formula  symmetry  system  functional  remark  surface energy [J/m²]
Fe17Ni12(100) slab  I-43m, No. 217  -  r2SCAN  -  2.2
Bi2MgTiO6(02-21) slab  R3, No. 146  -  r2SCAN+rVV10  perhaps lowered by a distortion  1.1
Pd6CuSn2(301) slab  P42/mnm, No. 136  -  r2SCAN  -  1.3
MgCu4In  F-43m  (110) surface  PBEsol  -  1.5
Pt2InSn2(10-10) slab  P63/mmc, No. 194  -  r2SCAN  -  0.9
Al31SbN32(110) slab  P-43m, No. 215  -  r2SCAN  -  2.1
Lu7Y8MnO16(O2)8(01-1) slab  P1, No. 1  -  r2SCAN  may be polar  1.2
K2LiNbO4(001) slab  P21/c, No. 14  -  r2SCAN  -  0.2
ThIr3(02-21) slab  R-3m, No. 166  -  r2SCAN  -  2.1
TiSeI(10-2) slab  P21/m, No. 11  -  r2SCAN+rVV10  -  0.2
SrSc2O4(101) slab  Pnma, No. 62  -  PBEsol  -  1.4
YPt2Zn3(11-20) slab  P6/mmm, No. 191  -  r2SCAN  -  1.4
ordered Ba0.5Ca0.5Te2(100) slab  P4/nbm, No. 125  -  r2SCAN+rVV10  -  0.5
Pt2ZnIn2(10-10) slab  P-3m1, No. 164  -  r2SCAN  -  1.1
Ba4Mg(CN2)4F2(110) slab  I-4, No. 82  -  r2SCAN  -  0.4
Bi2Al4O9(010) slab  Pbam, No. 55  -  r2SCAN  -  0.9
La4Sn5Si2(100) slab  P2/m, No. 10  -  r2SCAN  -  0.6
CaNi4Ga8  I4/mmm  (111) surface, no spin  r2SCAN  -  1.2
Sr2VCl6  P321  (10-10) surface  r2SCAN  -  0.4
Cs4KBi4(001) slab  C2/m, No. 12  -  r2SCAN+rVV10  -  0.3
YAP (YAlO3)  -  (001) surface plane  PBEsol  -  1.7
BiCuW2O8(101) slab  P-1, No. 2  -  r2SCAN  -  0.4
Y6Bi17CoO36  P1  (120) surface  r2SCAN  perhaps lowered by a distortion  0.4
ordered Mg1.5Cd1.5Rh(10-14) slab  R3m, No. 160  -  r2SCAN  -  0.9